| Crystal | Case | Method | Remark | Bond length C-H [Å] | Bond length C-C (to the adsorbate) [Å] |
|---|---|---|---|---|---|
| (101)-oriented α-cristobalite SiO2 with 4.9 × 10¹⁴ surface OCH3 groups/cm² | surface C atom (bonded to 3 H, and to C of the adsorbate; 0.2 Å above the adsorbate-free surface's top heavy atom) beside reacted CO (turned into C2H3O (with CH3 from the slab, on O)), 0.61 nm⁻² coverage | r²SCAN+rVV10 | other products may be lower | 1.09 | 1.50 |